Calculated properties

According to r2SCAN, the (10-10) surface plane of Nb$_{5}$CuSn$_{3}$ (P6$_{3}$/mcm, #193) (remark: on (10−10), with the saddle 0.30 eV below the gas) has a r2SCAN H$_{2}$O(g) dissociative chemisorption barrier of 0.00 eV.

According to r²SCAN+U, Sr$_{4}$Mg$_{3}$BeCo$_{4}$(PO$_{4}$)$_{8}$ (P1, #1) has a max. atomic moment of 2.59 μB, a saturation magnetization of 0.00 T and a lowest energy among non-FM spin configurations, referenced to FM of -1 meV per magnetic atom.

According to HSE06 with spin-orbit coupling, CdBiSb (P1, #1) has a SOC-induced band gap narrowing (HSE06) of 0.00 eV.

At the r2SCAN level, the (001) surface plane of Li$_{15}$TlTa$_{16}$O$_{48}$ (P-1, #2) shows an E$_{surf}$ of 0.4 J/m².

According to HSE06, Li$_{2}$Cd$_{2}$O$_{3}$ (C2/m, #12) has a computed band-gap energy of 1.6 eV.

At the r2SCAN level, Tc$_{3}$Mn$_{4}$Ga$_{2}$ (P-1, #2) shows an average volume per atom of 14 Å3/atom.

At the r2SCAN level, Be in an interstitial position ($\mathrm{Be_{i}}$) in HfTi$_{2}$N$_{4}$ (Cmcm, #63) shows a binding energy of a single interstitial Be atom of 2.95 eV, a volume occupied by a single inserted Be atom of 3.4 Å³ and a Be-induced change in net cell magnetic moment (one atom added) of 0.00 μB.

According to r2SCAN, TiPdAu2 (Pmmn) has a modulus of rigidity (G) of 59 GPa and a Young modulus of 160 GPa.

At the r²SCAN+rVV10 level, Mo2Zn9Ga3 (P-3m1) shows a ΔH$_{f}$ of -0.1 eV per atom.

At the r2SCAN level, ScIr$_{2}$Ga$_{7}$ (I4/mmm, #139) shows a computed band-gap energy of 0.0 eV.

According to r2SCAN, YZn$_{8}$Ti$_{7}$F$_{48}$ (R-3, #148) has a density ρ of 3.67 g/cc, an E$_{compound}$ − E$_{competing}$ phases of 25 meV/atom, a cohesive energy (E$_{coh}$) of 4.67 eV per atom and a density of states at the Fermi level of 0.24 per eV per atom.

According to r²SCAN+rVV10, the (10-12) surface of AlZr4N3 (P63/mmc) has a work function of 3.1 eV.

According to a hydrogen-like model (on r²SCAN's band mass), a Lu substitutional on Si ($\mathrm{Lu_{Si}}$) in Cu$_{2}$ZnSiTe$_{2}$Se$_{2}$ (C2, #5) (remark: a hydrogen-like estimate) has an acceptor ionization energy of 0.05 eV and a depth ΔE of the deepest defect level from the closer of E$_{c}$ and E$_{v}$ of 0.05 eV.

According to optB86b-vdW, the (001) surface plane of Hf$_{3}$Te$_{2}$ (I4/mmm, #139) has an E$_{surf}$ of 0.2 J/m².

At the r2SCAN level, the (102) surface plane of Sc$_{2}$SbS (Pnma, #62) shows a work function of 3.5 eV.

According to r2SCAN, Y5Pb3 (P63/mcm) has an average volume per atom of 29 Å3/atom.

At the r2SCAN level, Pr$_{3}$Sn (Pm-3m, #221) shows a density ρ of 7.24 g/cc, an E$_{compound}$ − E$_{competing}$ phases of 21 meV/atom and a density of states at the Fermi level of 1.24 per eV per atom.

At the RPBE level, the (100) surface plane of Gd$_{4}$SiS$_{3}$ (I4/mmm, #139) shows a RPBE ΔE$_{ads}$(*O) of -1.14 eV.

At the NEVPT2 level, Mg2GeO4 (Pnma) shows a Ni²⁺ ³T_2 absorption band energy of 1.083 eV, a Ni²⁺ ³T_1(F) absorption band energy of 1.84 eV and an energy of the ³T_1(³P) absorption band of Ni²⁺ of 3.42 eV.

At the r2SCAN level, the (001) surface plane of Ru$_{2}$P (Pnma, #62) shows an E$_{surf}$ of 1.9 J/m².

At the HSE06+D3 level, HgCdTeSe (R3m, #160) shows a computed direct gap E$_{g}$^dir of 0.48 eV, a computed SOC-corrected band gap of 0.18 eV, a density ρ of 7.05 g/cc and an E$_{compound}$ − E$_{competing}$ phases of 39 meV/atom.

At the r²SCAN+rVV10 level, K$_{2}$NaGaAs$_{2}$ (Ibam, #72) shows a ΔH$_{f}$ of -0.6 eV per atom.

At the PBEsol level, Zr2AlC MAX phase (P63/mmc) shows a density ρ of 5.41 g/cc, an E$_{compound}$ − E$_{competing}$ phases of 22 meV/atom and a density of states at the Fermi level of 0.31 per eV per atom. When it is measured, the density is 5.3 g/cm³ (theoretical density from lattice parameters).

At the PBEsol level, Sc$_{7}$Rh$_{2}$Te$_{2}$ (Imm2, #44) shows a density ρ of 5.50 g/cc, an E$_{compound}$ − E$_{competing}$ phases of 24 meV/atom and a density of states at the Fermi level of 0.85 per eV per atom.